We ran r2SCAN+rVV10 on the reaction Si-H* + Si2H6 → Si-SiH3* + SiH4 (ligand exchange on a hydrogen-ended surface) on Si(100)-(2×1), with one H on each dimer atom (1.18 nm² cell) and found that its saddle-point distance R(H···Si) of the bond formed in the reaction is 1.84 Å, its Si-Si distance at the transition state (a bond that the reaction forms) is 2.46 Å, its saddle-point distance R(Si···H) of the bond broken in the reaction is 1.86 Å, its Si-Si distance at the transition state (a bond that the reaction breaks) is 2.48 Å and its lower bound on the magnitude of the TS imaginary frequency is 726 cm⁻¹.